Cs$_{2}$NiO$_{2}$ (cesium nickel oxide) (I4/mmm) | r²SCAN+rVV10 (remark: or more) | m*$_{e}$ along the heaviest axis: 50 m0 | m$_{h}$* along the heaviest direction: 50 m0
FeGeSe$_{2}$ (Pc) | r²SCAN (remark: or more) | m*$_{e}$ along the heaviest axis: 50 m0
ScInSi2Te6 (R3) | r²SCAN (remark: or more) | m*$_{e}$ along the heaviest axis: 50 m0
ilmenite-type NaMnCl$_{3}$ | r²SCAN+U+rVV10 (remark: or more) | m*$_{e}$ along the heaviest axis: 50 m0 | m$_{h}$* along the heaviest direction: 50 m0
Sr$_{3}$Sc$_{2}$O$_{5}$I$_{2}$ (Cmmm) | r²SCAN+rVV10 (remark: or more) | m*$_{e}$ along the heaviest axis: 50 m0 | m$_{h}$* along the heaviest direction: 50 m0
PbNbNBr$_{4}$ (C2) | r²SCAN+rVV10 (remark: or more) | m*$_{e}$ along the heaviest axis: 50 m0
CuSnTaS$_{5}$ (copper tin tantalum sulfide) (P2$_{1}$/m) | r²SCAN (remark: or more) | m*$_{e}$ along the heaviest axis: 50 m0 | m$_{h}$* along the heaviest direction: 50 m0
Ca2TiO4 (Pbam) | a calculation of effective masses (r²SCAN on HSE06's structure, without spin-orbit coupling) (remark: or more) | m*$_{e}$ along the heaviest axis: 50 m0